{"formula": "m-ZrO2", "case": "Ti_Zr–La_Zr center", "xc": "r²SCAN", "Eb (positive = bound) for (La_Zr–Ti_Zr)[0] from La_Zr[0] + Ti_Zr[0] [eV]": 0.59, "Eb (positive = bound) for (La_Zr–Ti_Zr)[-] from La_Zr[-] + Ti_Zr[0] [eV]": 0.34, "Eb (positive = bound) for (La_Zr–Ti_Zr)[2-] from La_Zr[-] + Ti_Zr[-] [eV]": 0.01}
{"formula": "Ba4B2ON4", "sg": "Cmce", "case": "H_i", "xc": "r2SCAN with HSE06 band edges", "transition level ε(+/-) measured from the VBM [eV]": 2.36, "transition level ε(+/-) measured down from the CBM [eV]": 1.64}